Task: estimate the ωB97M-V//ωB97X-D3(BJ) result for an intermediate species in the vapor-phase ligand exchange of GaF$_{3}$ with Al(CH$_{3}$)$_{2}$Cl producing GaClF$_{2}$ and Al(CH$_{3}$)$_{2}$F (singlet, both breaking and forming bonds present) (remark: not checked against measurements).
Answer: enthalpy at 298 K relative to the separated reactants -189.0 kJ/mol

Task: estimate the r2SCAN-D4//ωB97X-D3(BJ) result for the product complex of the gas-phase abstraction RhCl3 + SiH3 → RhCl2 + SiH3Cl (doublet) (remark: not checked against measurements; a ground state's spin is unsure).
Answer: enthalpy at 298 K relative to the separated reactants -309.7 kJ/mol

Task: estimate the PW6B95-D3(BJ)//ωB97X-D3(BJ) result for an intermediate of the gas-phase ligand exchange TaF5 + AlI3 → TaF4I + AlFI2 (singlet, with both the old and the new bonds) (remark: not checked against measurements).
Answer: enthalpy at 298 K relative to the separated reactants -108.8 kJ/mol

Q: What does ωB97M-V//ωB97X-D3(BJ) give for the reactant complex for HfI$_{4}$ + cyclo[OSiH$_{2}$OSiH$_{2}$OSiH$_{2}$] → Hf(OSiH$_{2}$OSiH$_{2}$OSiH$_{2}$I)I$_{3}$ in the gas phase (singlet; second reactant: a molecular model of a siloxane ring of three Si; surface modeled: silica) (remark: not checked against measurements)?
A: The enthalpy at 298 K relative to the separated reactants is -35.9 kJ/mol.